First-principles data

Task: estimate the r²SCAN result for Mo2Nb3Ge3C [P6_3/mcm].
Answer: average volume per atom 14.7 A^3/atom